Relaxed structures from a DFT study of Ni on Al's site at the threading screw (c-type) dislocation in AlN (P63mc)

They can include metastable forms and reference structures, such as a clean host or a free molecule. Learned potentials proposed many of the starting structures, and made any amorphous part.

The defect in the dipole's cell (Al335N336Ni, net moment 3 μB), relaxed in r2SCAN:
672
Lattice="17.0646 -18.8737 2.4891 20.2065 18.8737 -2.4891 0 0 9.9566" pbc="T T T"
N 26.643 11.684 -1.417
N 17.379 11.67 -1.331
N 15.845 14.323 -1.319
N 20.459 11.692 -1.206
N 23.552 11.694 -1.235
N 18.91 14.404 -1.103
N 22.006 14.403 -1.051
Al 14.231 9.886 -1.022
Al 26.671 9.882 -0.872
Al 15.802 7.221 -0.823
Al 17.353 9.881 -0.765
Al 15.798 12.536 -0.825
N 20.448 17.109 -0.799
Al 25.117 7.19 -0.744
Al 20.454 9.887 -0.653
Al 23.561 9.888 -0.689
Al 25.118 12.579 -0.675
Al 17.35 4.503 -0.555
Al 18.902 7.189 -0.646
Al 22.01 7.189 -0.619
Al 18.899 12.583 -0.625
Al 22.007 12.584 -0.575
Al 20.456 4.496 -0.463
Al 23.574 4.492 -0.517
Al 17.338 15.271 -0.519
Al 20.451 15.277 -0.392
Al 18.907 1.809 -0.228
Al 22.021 1.806 -0.218
N 4.912 4.507 -0.109
N 31.186 1.86 -0.011
Al 23.529 -0.883 0.119
Al 1.797 0.885 0.086
Al 4.895 0.883 0.088
Al 35.953 0.882 0.132
N 7.979 4.615 0.096
Al 14.122 -0.92 0.2
Al 7.938 0.928 0.249
N 9.333 2.075 0.172
N 32.831 4.519 0.211
Al 26.572 -0.927 0.306
Al 32.758 0.924 0.257
N 9.598 7.206 0.402
Al 15.77 -3.577 0.495
Al 25.081 -3.595 0.532
Al 6.452 3.596 0.48
N 11.156 9.891 0.545
N 11.067 -4.498 0.601
N 11.159 4.503 0.588
N 29.788 -4.503 0.672
Al 29.694 -1.499 0.738
Al 11.063 1.5 0.673
N 29.71 4.503 0.684
Al 12.667 -3.525 0.825
Al 7.978 6.349 0.807
N 12.71 7.204 0.76
Al 26.602 -6.346 0.896
Al 31.311 3.529 0.899
Al 9.447 3.772 0.882
N 28.188 7.193 0.883
N 14.259 9.899 0.88
Al 28.075 -3.77 0.954
N 12.874 1.961 1.04
N 26.633 9.878 1.027
N 7.978 -4.484 1.056
N 31.505 -1.959 1.104
N 26.621 4.487 1.128
N 14.283 4.553 1.098
N 15.818 7.21 1.078
N 17.362 9.899 1.134
N 15.806 12.601 1.07
Al 11.132 -6.282 1.18
N 9.561 -1.736 1.222
Al 11.118 6.304 1.167
N 25.083 7.188 1.153
N 20.451 9.895 1.247
N 23.542 9.896 1.211
N 25.09 12.596 1.227
Al 9.573 -8.988 1.32
Al 29.741 -6.299 1.271
N 4.9 -4.475 1.346
N 28.199 1.737 1.288
N 17.348 4.473 1.345
Al 29.781 6.283 1.283
N 18.902 7.182 1.254
N 21.996 7.184 1.282
Al 12.673 8.997 1.319
N 18.905 12.607 1.275
N 21.997 12.602 1.325
N 20.445 4.473 1.438
N 23.544 4.476 1.386
N 17.348 15.313 1.372
Al 9.565 -3.617 1.511
N 6.427 -1.774 1.527
Al 28.222 8.983 1.468
Al 14.221 11.689 1.474
N 20.447 15.304 1.506
Al 8.016 -6.299 1.552
Al 31.332 -3.677 1.632
N 34.402 -1.745 1.629
N 15.771 1.748 1.581
N 25.068 1.775 1.574
Al 28.208 3.618 1.584
Al 12.705 3.681 1.559
Al 14.237 6.343 1.576
Al 26.662 6.298 1.641
Al 15.787 9.006 1.622
N 3.347 -1.769 1.667
N 18.883 1.768 1.673
N 21.988 1.77 1.683
Al 25.105 8.984 1.719
Al 17.339 11.689 1.747
Al 26.652 11.652 1.666
Al 15.763 14.39 1.734
Al 17.336 6.296 1.814
Al 18.894 8.988 1.8
Al 22.001 8.989 1.835
Al 23.554 11.684 1.842
Al 6.467 -3.609 1.915
Al 15.774 3.606 1.916
Al 20.446 6.292 1.914
Al 23.554 6.294 1.864
Al 20.445 11.687 1.87
N 17.306 -0.93 1.993
N 20.428 -0.924 1.986
N 23.533 -0.93 2.025
N 1.792 0.925 1.987
N 4.898 0.93 1.994
N 35.941 0.933 2.027
Al 25.109 3.609 1.968
Al 18.881 14.384 1.973
Al 21.998 14.379 2.026
Al 3.356 -3.6 2.074
N 14.097 -0.975 2.12
N 7.944 0.941 2.114
Al 18.886 3.6 2.077
Al 21.997 3.6 2.093
Al 7.88 -0.885 2.223
N 26.576 -0.938 2.17
Al 32.77 -0.944 2.246
Al 10.669 -0.716 2.203
Al 14.139 0.947 2.188
N 32.735 0.978 2.177
N 18.865 -14.377 2.33
N 18.874 -3.61 2.262
N 21.989 -3.611 2.283
Al 4.891 -0.911 2.335
Al 29.309 0.717 2.268
Al 17.319 0.91 2.338
Al 26.521 0.889 2.278
Al 20.433 17.07 2.272
N 15.742 -14.373 2.422
N 20.434 -6.292 2.436
N 15.754 -3.615 2.391
N 25.1 -3.62 2.437
Al 1.796 -0.909 2.374
Al 35.952 -0.907 2.372
Al 20.433 0.91 2.373
Al 23.528 0.911 2.365
N 10.972 1.001 2.434
N 6.472 3.621 2.386
N 17.315 -11.688 2.511
N 20.424 -11.681 2.481
N 18.874 -8.987 2.511
N 17.317 -6.296 2.488
N 23.547 -6.301 2.54
N 29.604 -1 2.499
N 23.521 -11.646 2.606
N 15.767 -8.996 2.63
N 21.982 -8.975 2.551
N 14.202 -11.671 2.693
N 25.1 -8.995 2.737
N 14.208 -6.335 2.692
N 12.638 -3.678 2.73
Al 15.744 -1.766 2.73
Al 18.872 -1.78 2.668
Al 21.981 -1.781 2.688
Al 3.348 1.78 2.672
N 9.552 3.698 2.741
N 8.024 6.328 2.708
N 26.647 -6.325 2.795
N 28.178 -3.697 2.813
Al 25.064 -1.784 2.819
Al 6.432 1.785 2.773
Al 34.382 1.768 2.778
N 31.283 3.683 2.804
Al 17.313 -15.295 2.872
Al 20.418 -15.296 2.853
N 12.642 -8.988 2.887
Al 20.431 -4.476 2.916
Al 14.207 -15.293 3.039
Al 18.874 -12.598 3.031
N 11.076 -11.674 2.996
Al 17.329 -4.477 2.968
Al 23.532 -4.482 3.006
Al 9.491 1.852 3.045
Al 4.906 4.482 2.966
Al 15.773 -12.594 3.134
Al 21.968 -12.587 3.08
Al 17.337 -9.895 3.136
Al 20.424 -9.885 3.098
Al 18.882 -7.183 3.058
Al 21.977 -7.176 3.1
N 11.084 -6.299 3.081
Al 28.122 -1.851 3.109
N 11.159 6.279 3.068
Al 23.512 -9.869 3.225
N 9.533 -8.987 3.219
Al 15.791 -7.201 3.194
N 29.779 -6.278 3.172
Al 14.243 -4.535 3.177
Al 7.975 4.524 3.227
Al 32.888 4.537 3.249
N 29.735 6.304 3.185
N 12.711 8.974 3.219
Al 14.232 -9.886 3.326
Al 25.07 -7.198 3.283
Al 26.602 -4.52 3.298
Al 12.727 -1.955 3.317
Al 12.671 -12.58 3.378
N 9.422 -3.722 3.381
Al 31.367 1.959 3.383
N 28.191 8.993 3.368
N 14.265 11.677 3.372
Al 26.633 -9.877 3.476
Al 12.679 -7.198 3.478
N 7.955 -6.328 3.452
N 31.297 -3.523 3.53
N 12.672 3.526 3.457
N 28.07 3.726 3.454
N 14.251 6.274 3.47
N 26.608 6.333 3.542
Al 9.565 7.194 3.473
N 15.81 8.978 3.519
Al 11.123 -9.893 3.624
Al 28.186 -7.187 3.586
N 25.081 8.997 3.62
Al 11.126 9.89 3.625
N 17.367 11.682 3.643
N 26.634 11.672 3.567
N 15.833 14.387 3.617
Al 11.101 -4.51 3.667
Al 11.074 4.498 3.686
N 17.35 6.269 3.713
N 18.907 8.976 3.699
N 21.997 8.985 3.737
N 23.548 11.7 3.743
Al 9.567 -7.206 3.838
Al 29.701 -4.494 3.768
N 6.426 -3.575 3.825
N 10.962 -1.372 3.799
N 15.789 3.564 3.807
Al 29.745 4.513 3.75
N 20.446 6.273 3.814
N 23.536 6.279 3.766
Al 12.664 7.191 3.85
N 20.456 11.692 3.772
N 29.605 1.372 3.865
N 25.074 3.578 3.878
N 18.909 14.399 3.876
N 22.008 14.405 3.927
N 3.337 -3.572 3.974
N 18.889 3.573 3.975
N 21.985 3.573 3.993
Al 28.216 7.205 3.952
Al 14.227 9.885 3.958
N 7.9 -0.868 4.07
N 14.13 0.868 4.103
N 26.545 0.87 4.126
Al 26.661 9.878 4.11
Al 15.79 12.575 4.13
Al 7.966 -4.593 4.172
Al 9.285 -2.054 4.206
N 4.876 -0.877 4.234
N 32.757 -0.863 4.161
N 17.313 0.878 4.231
Al 14.2 4.489 4.151
Al 26.61 4.593 4.244
Al 15.778 7.191 4.154
Al 25.091 7.219 4.237
Al 17.341 9.883 4.208
N 20.466 17.106 4.173
Al 31.093 -1.763 4.326
N 1.786 -0.879 4.272
N 35.941 -0.874 4.265
N 20.43 0.881 4.271
N 23.52 0.877 4.265
Al 12.467 1.768 4.261
Al 27.927 2.055 4.27
Al 18.887 7.188 4.33
Al 20.447 9.887 4.324
Al 23.552 9.898 4.289
Al 25.116 12.583 4.303
Al 4.898 -4.502 4.424
Al 17.317 4.494 4.42
Al 21.995 7.194 4.36
Al 18.896 12.58 4.353
Al 22.005 12.586 4.404
Al 20.436 4.497 4.514
Al 23.541 4.502 4.465
Al 17.345 15.266 4.457
N 15.809 -1.821 4.625
N 18.9 -1.809 4.567
N 22.016 -1.807 4.589
Al 34.343 -1.799 4.649
N 3.376 1.808 4.573
Al 15.712 1.804 4.601
Al 20.456 15.276 4.583
Al 6.428 -1.808 4.664
N 25.153 -1.809 4.721
N 6.514 1.808 4.675
Al 18.867 1.807 4.743
Al 25.069 1.809 4.71
N 34.443 1.827 4.674
N 17.309 -15.262 4.772
N 20.424 -15.264 4.754
N 20.451 -4.492 4.817
Al 3.341 -1.807 4.751
Al 21.981 1.808 4.767
N 14.189 -15.255 4.934
N 18.876 -12.582 4.932
N 17.333 -4.501 4.868
N 23.573 -4.498 4.909
N 9.695 1.857 4.902
N 4.937 4.496 4.869
N 15.759 -12.578 5.034
N 21.986 -12.574 4.981
N 17.291 -9.917 5.031
N 20.476 -9.905 4.993
N 22.003 -7.183 5.002
N 18.887 -7.143 4.951
N 28.334 -1.858 4.967
N 23.547 -9.873 5.125
N 15.786 -7.222 5.093
N 14.267 -4.61 5.073
N 12.914 -2.07 5.15
Al 17.353 -0.881 5.066
Al 20.451 -0.883 5.063
Al 23.567 -0.88 5.109
Al 1.816 0.884 5.064
Al 4.931 0.88 5.078
Al 35.99 0.885 5.098
N 8.056 4.515 5.117
N 32.909 4.62 5.146
Al 17.305 -17.092 5.175
N 14.208 -9.873 5.225
N 25.114 -7.201 5.18
N 26.69 -4.517 5.189
Al 14.309 -0.924 5.226
Al 26.762 -0.922 5.235
Al 8.126 0.922 5.179
N 31.553 2.079 5.217
N 12.651 -12.535 5.269
Al 18.894 -3.577 5.341
Al 32.947 0.929 5.285
Al 18.871 -14.399 5.407
N 26.671 -9.887 5.375
N 12.648 -7.201 5.38
Al 22.002 -3.575 5.36
N 9.611 7.194 5.371
Al 15.767 -14.398 5.5
N 11.09 -9.884 5.524
N 28.238 -7.201 5.485
Al 20.447 -6.271 5.524
Al 15.794 -3.591 5.457
Al 25.107 -3.578 5.528
Al 6.477 3.578 5.474
N 11.159 9.882 5.525
Al 17.334 -11.707 5.596
Al 20.423 -11.697 5.567
Ni 18.885 -8.979 5.596
Al 21.984 -8.967 5.64
Al 17.335 -6.281 5.571
Al 23.544 -6.276 5.622
N 11.088 -4.498 5.566
N 11.179 4.5 5.579
Al 23.512 -11.669 5.692
Al 15.792 -8.994 5.718
N 9.537 -7.197 5.739
N 29.81 -4.503 5.662
Al 11.184 -1.496 5.65
Al 29.825 1.502 5.717
N 29.73 4.508 5.651
N 12.707 7.189 5.747
Al 14.235 -11.672 5.764
Al 25.085 -8.986 5.816
Al 14.267 -6.344 5.785
Al 9.58 3.528 5.803
Al 8.019 6.293 5.778
Al 26.644 -6.293 5.867
Al 12.8 -3.767 5.859
Al 28.209 -3.527 5.877
Al 31.444 3.774 5.934
N 28.187 7.21 5.853
N 14.262 9.88 5.857
Al 12.677 -8.991 5.964
N 9.374 -1.957 6.018
N 14.27 4.485 6.034
N 26.643 9.902 6.01
N 15.846 12.542 6.03
Al 11.124 -11.677 6.081
Al 11.129 -6.298 6.145
N 7.965 -4.549 6.076
N 28.014 1.963 6.082
N 26.61 4.555 6.148
N 15.812 7.186 6.05
N 25.079 7.212 6.137
N 17.37 9.874 6.107
N 12.686 1.738 6.199
Al 11.115 6.283 6.157
N 18.905 7.176 6.231
N 20.455 9.891 6.226
N 23.544 9.905 6.19
N 25.103 12.609 6.203
Al 9.573 -8.99 6.296
Al 29.739 -6.283 6.261
N 4.899 -4.468 6.324
N 31.32 -1.735 6.267
N 17.348 4.475 6.323
Al 29.778 6.304 6.25
N 21.998 7.184 6.261
Al 12.676 8.985 6.297
N 18.917 12.595 6.255
N 22.006 12.604 6.304
N 20.45 4.471 6.416
N 23.546 4.473 6.365
Al 28.228 8.998 6.447
Al 14.238 11.668 6.441
N 17.38 15.298 6.367
Al 9.543 -3.677 6.537
N 15.821 1.775 6.505
Al 12.683 3.619 6.489
Al 14.232 6.299 6.53
N 20.469 15.303 6.482
Al 8.01 -6.338 6.554
Al 31.311 -3.617 6.563
N 34.451 -1.773 6.553
N 6.476 -1.745 6.56
N 25.117 1.748 6.607
N 18.901 1.77 6.645
Al 28.187 3.68 6.611
Al 26.658 6.343 6.643
Al 15.789 8.986 6.594
Al 26.676 11.688 6.644
N 3.365 -1.765 6.652
N 22.007 1.767 6.668
Al 25.109 9.005 6.702
Al 17.362 11.653 6.724
Al 15.844 14.282 6.733
Al 17.338 6.294 6.792
Al 23.558 6.295 6.843
Al 18.902 8.978 6.778
Al 22.007 8.989 6.814
Al 20.458 11.682 6.85
Al 23.565 11.692 6.82
Al 6.473 -3.603 6.895
Al 15.781 3.61 6.893
Al 25.117 3.606 6.948
Al 20.45 6.289 6.893
N 17.351 -0.929 6.971
N 20.456 -0.924 6.964
N 23.578 -0.931 7.005
N 1.819 0.926 6.965
N 4.942 0.932 6.973
N 35.986 0.932 7.004
Al 18.912 14.372 6.954
Al 22.018 14.38 7.004
N 17.326 -17.062 7.074
Al 3.361 -3.597 7.056
N 14.304 -0.939 7.092
N 32.943 0.941 7.149
N 8.15 0.978 7.099
Al 18.893 3.601 7.052
Al 22.005 3.598 7.075
N 18.891 -3.61 7.241
N 26.784 -0.976 7.155
Al 8.109 -0.944 7.167
Al 30.211 -0.715 7.247
Al 11.578 0.719 7.181
Al 14.367 0.887 7.202
Al 26.749 0.946 7.223
N 18.88 -14.377 7.308
N 22.006 -3.611 7.26
Al 4.929 -0.908 7.317
Al 32.998 -0.887 7.257
Al 35.99 -0.909 7.345
Al 17.358 0.912 7.312
Al 23.568 0.909 7.349
Al 20.473 17.068 7.257
N 15.766 -14.366 7.4
N 20.442 -6.294 7.421
N 15.777 -3.618 7.363
N 25.124 -3.618 7.423
N 11.275 -0.997 7.412
Al 1.814 -0.908 7.352
Al 20.453 0.91 7.351
N 6.493 3.617 7.37
N 17.324 -11.687 7.493
N 20.438 -11.688 7.465
N 18.881 -8.993 7.549
N 21.994 -8.986 7.536
N 17.328 -6.297 7.469
N 23.555 -6.3 7.521
N 29.915 1.003 7.478
N 23.547 -11.678 7.589
N 15.773 -8.987 7.614
Al 18.9 -1.78 7.649
Al 3.375 1.782 7.647
N 14.224 -11.64 7.664
N 25.107 -9.003 7.713
N 14.225 -6.322 7.685
N 12.696 -3.694 7.719
Al 22.009 -1.781 7.664
Al 6.503 1.768 7.709
N 9.609 3.681 7.709
N 8.037 6.336 7.67
Al 20.435 -15.297 7.831
N 26.663 -6.339 7.758
N 28.237 -3.682 7.782
Al 15.816 -1.782 7.751
Al 25.137 -1.767 7.756
Al 34.455 1.787 7.799
N 31.341 3.7 7.792
Al 17.33 -15.294 7.852
N 12.645 -8.977 7.865
Al 17.343 -4.48 7.943
Al 20.444 -4.476 7.895
Al 4.917 4.477 7.948
Al 14.23 -15.277 8.001
Al 18.883 -12.599 8.013
N 11.089 -11.66 7.984
Al 18.889 -7.177 8.047
N 11.088 -6.274 8.046
Al 23.546 -4.478 7.988
Al 12.757 -1.849 8.023
Al 15.781 -12.588 8.109
Al 21.983 -12.599 8.061
Al 17.33 -9.901 8.125
Al 20.441 -9.896 8.086
Al 21.985 -7.18 8.08
Al 31.397 1.854 8.088
N 11.163 6.299 8.059
Al 23.529 -9.889 8.201
N 9.538 -8.966 8.197
Al 15.802 -7.196 8.182
N 29.785 -6.303 8.162
Al 14.272 -4.519 8.204
Al 26.631 -4.536 8.227
Al 8.003 4.536 8.156
N 29.739 6.283 8.15
N 12.713 8.984 8.196
Al 14.238 -9.868 8.306
Al 25.08 -7.203 8.253
Al 9.52 1.958 8.295
Al 32.917 4.524 8.277
N 28.196 8.981 8.347
N 14.269 11.672 8.342
Al 12.71 -12.524 8.365
N 7.996 -6.269 8.449
N 31.449 -3.724 8.432
N 9.575 -3.521 8.435
Al 28.153 -1.957 8.361
N 12.825 3.724 8.359
N 14.292 6.328 8.431
Al 26.637 -9.89 8.452
Al 12.683 -7.186 8.452
N 28.222 3.526 8.508
N 26.649 6.277 8.537
Al 9.567 7.197 8.456
N 15.822 8.994 8.495
Al 11.124 -9.876 8.605
Al 28.189 -7.197 8.57
Al 11.146 4.511 8.645
N 25.095 8.982 8.6
Al 11.123 9.884 8.603
Al 11.173 -4.493 8.664
Al 29.774 -4.511 8.728
Al 29.818 4.497 8.747
N 17.364 6.278 8.695
N 23.551 6.27 8.741
N 18.916 8.974 8.679
N 22.005 8.981 8.715
Al 9.584 -7.185 8.829
N 6.458 -3.56 8.786
N 29.914 -1.37 8.843
N 11.285 1.375 8.778
N 15.822 3.577 8.803
N 25.107 3.564 8.839
N 20.458 6.272 8.793
Al 12.681 7.205 8.816
Al 28.233 7.19 8.942
N 3.359 -3.57 8.954
N 14.347 0.87 9.049
N 18.912 3.573 8.952
N 22.008 3.572 8.973
Al 8.047 -4.485 9.13
N 8.117 -0.864 9.082
N 32.974 -0.868 9.104
N 26.761 0.866 9.138
Al 31.592 -2.053 9.248
Al 9.781 -1.764 9.241
N 4.934 -0.875 9.21
N 35.999 -0.875 9.244
N 17.371 0.879 9.212
N 20.462 0.881 9.25
N 23.578 0.876 9.242
Al 12.962 2.055 9.184
Al 26.692 4.488 9.201
Al 14.282 4.594 9.15
N 1.818 -0.879 9.251
Al 28.425 1.766 9.304
Al 4.93 -4.49 9.399
N 3.348 1.811 9.547
Al 6.535 -1.8 9.58
N 18.872 -1.807 9.55
N 21.987 -1.81 9.562
N 6.438 1.825 9.605
Al 15.819 1.81 9.642
Al 25.176 1.802 9.627
N 20.437 -15.262 9.731
Al 3.381 -1.805 9.722
N 15.733 -1.806 9.652
N 25.076 -1.825 9.651
Al 34.451 -1.807 9.689
N 34.367 1.811 9.701
N 17.323 -15.26 9.752
N 17.31 -4.494 9.846
N 20.433 -4.494 9.795
N 14.212 -15.251 9.906
N 18.878 -12.577 9.911
N 23.546 -4.507 9.887
N 12.551 -1.854 9.88
N 15.763 -12.569 10.009
N 21.99 -12.578 9.96
N 17.319 -9.888 10.025
N 20.436 -9.886 9.988
N 18.876 -7.185 9.951
N 21.988 -7.189 9.978
Al 20.432 -0.883 10.042
N 23.538 -9.883 10.098
N 15.764 -7.194 10.078
N 26.61 -4.617 10.123
N 14.19 -4.513 10.095
Al 17.316 -0.879 10.055
Al 17.332 -17.09 10.157
N 14.206 -9.87 10.205
N 25.088 -7.23 10.152
N 27.966 -2.076 10.194
N 12.665 -12.544 10.264
N 12.636 -7.193 10.35
Al 18.878 -3.575 10.319
Al 21.983 -3.577 10.339
Al 18.88 -14.395 10.386
N 26.666 -9.889 10.354
Al 15.78 -14.388 10.475
Al 20.428 -11.691 10.539
N 11.09 -9.884 10.503
N 28.224 -7.208 10.472
Al 17.33 -6.274 10.547
Al 20.431 -6.273 10.495
Al 17.332 -11.692 10.569
Al 18.88 -8.982 10.565
Al 21.976 -8.977 10.609
Al 23.529 -6.285 10.595
Al 23.517 -11.675 10.663
Al 15.785 -8.983 10.691
N 9.541 -7.191 10.726
Al 14.241 -11.669 10.752
Al 25.071 -9.002 10.793
Al 14.228 -6.291 10.757
Al 12.676 -8.983 10.943
Al 11.126 -11.681 11.054
N 17.298 -17.064 12.058
